Calculated properties

V4SiGe3 (space group R3) by GGA-PBEsol → atomic volume 13.7 A^3/atom
ordered CdS$_{0.5}$Se$_{0.25}$Te$_{0.25}$ (space group Cm, No. 8) by AM05 (remark: doubtful: it includes the strain energy of another functional's geometry) → E$_{form}$ -0.50 eV per atom
Ga9NAs8 (space group P31m), +2.4% biaxial strain in the (10-10) plane, other dimensions held by GFN1-xTB (tight binding) → energy relative to the unstrained structure 10.78 meV atom⁻¹, half-trace of the in-plane stress tensor (compression negative) 3.011 GPa
TaVPd2 (space group P4mm) by HSE → lowest q = 0 optical phonon frequency ν$_{opt}$ (minus sign if imaginary) 128.9 1/cm